Calculated properties

## RbICl₆ (R3̄m)
SCAN results
directional harmonic mean hole mass ⟨1/m_h*⟩⁻¹: 0.657 m_0

## Sb2STe2 (R-3m), sheet, 2 layers
r2SCAN+rVV10 results
cleaving energy: 0.31 J m-2

## Hf₃S₃Se₂Te (P3m1), phosphorus-for-tellurium substitution (P_Te), 1 out of 4
DFT (LDA) results
density of states N(E) averaged over approximately E_F ± 0.4 eV: 0.164 states/eV per atom

## PdTl₂Br₂Cl₄(100) surface (I4/mmm), 6.9 Å slab
hybrid DFT (HSE06) results
electron affinity (EA): 5.78 eV

## SnPtO4 (I41md), (110) surface, 4.6 Å film
DFT (r2SCAN) results
electron affinity (EA): 6.08 eV

## Ta₄CuGa intermetallic (I422), manganese-for-copper substitution (Mn_Cu), 1 out of 4
DFT (r2SCAN) results
density of states N(E) averaged over approximately E_F ± 0.4 eV: 0.722 states/eV per atom

## TiCu₈ intermetallic (I4/mmm), (100) face, 7.7 Å slab
OFR2 results
density of states N(E) averaged over approximately E_F ± 0.2 eV: 0.605 states/eV per atom

## WV3Se8, neutral Se vacancy (site 3 of 4) in a sheet, 36-atom cell
DFT (r2SCAN) results
workfunction: 5.39 eV